Simulation summary

Formula, System, Functional, Remark, Minimum bond distance r_min(Ir–Ir) [Å], Longest Ir-Ir bond distance [Å], Distance from surface Ir to the bonded Cl atom of the adsorbate [Å]
(2×2) phase of fcc-site O on Ir(111) at 1/4 ML coverage, "surface Ir atom (bonded to 9 Ir, and to Cl of the adsorbate; 1.2 Å below the adsorbate-free surface's top heavy atom) beside intact adsorbed GaCl3, 0.98 nm⁻² coverage", r2SCAN+rVV10, "at best metastable, as a reacted form is lower", 2.72, 2.74, 2.44